Calculated properties

Task: estimate the r2SCAN+rVV10 result for a bilayer of GaSe-type Ga2SeTe (Se-Ga-Ga-Te from the bottom) on SnSe2 with its upper layer shifted 5/12 of the cell's long diagonal from AbC CbbC stacking (sites lettered from the bottom, anions in capitals, strained to a common lattice, AbC AccA is at 1/3) (remark: not checked against measurements).
Answer: energy relative to AbC AccA stacking 9.33 meV per unit cell, perpendicular distance between facing atomic planes of neighbouring layers 3.267 Å and Δφ (electrostatic potential in vacuum, above minus below) 423.6 mV

Q: What does optB86b-vdW give for a bilayer of GaSe-type GaInS2 (S-In-Ga-S from the bottom) on ZrS2 midway between AbC AccA and AbC BaaB stacking (bottom-up stacking notation, uppercase anions, strained into a commensurate 1×1 cell) (remark: not checked against measurements)?
A: The energy relative to AbC AccA stacking is 19.42 meV per unit cell, the perpendicular distance between facing atomic planes of neighbouring layers is 3.093 Å and the Δφ (electrostatic potential in vacuum, above minus below) is 389.8 mV.

Q: What does HSE06-D3(BJ) on r2SCAN+rVV10 geometries give for a bilayer of GaSe-type GaInSe2 (Se-Ga-In-Se from the bottom) on SnSe2 midway between AbC AccA and AbC BaaB stacking (bottom-up stacking notation, uppercase anions, strained into a commensurate 1×1 cell) (remark: not checked against measurements; sensitive to the layer spacing, which this method didn't relax)?
A: The energy relative to AbC AccA stacking is 26.99 meV per unit cell.